DFT results

According to PBEsol, the wurtzite polymorph of ZnO missing 2.08% of its lattice oxygen with the resulting vacancies uncompensated (stress-free, Zn48O47 cell, single domain) (remark: not checked against measurements) has an e33 piezoelectric coefficient of 1.18 C/m2, an e31 piezoelectric coefficient of -0.61 C/m2, an e15 piezoelectric coefficient of -0.46 C/m2 and an effective e31 of a clamped film of -1.19 C/m2. According to r²SCAN, wurtzite-structure AlN with 8.33% of its cation sites occupied by Yb (stress-free, one quasi-random Al44Yb4N48 cell, single domain) (remark: not checked against measurements) has an e33 piezoelectric coefficient of 1.67 C/m2, an e31 piezoelectric coefficient of -0.63 C/m2, an e15 piezoelectric coefficient of -0.30 C/m2 and an effective e31 of a clamped film of -1.21 C/m2.